Simulation summary

CO adsorbed on OH-terminated Si(111), with one OH on each top Si atom, coverage 0.87 per nm², intact; r2SCAN+rVV10 (remark: an idealized termination); minimum nonbonded C(ads)···H(surf) distance: 2.10 angstrom; largest change in d(C–O) from the free to the adsorbed molecule: -0.001 angstrom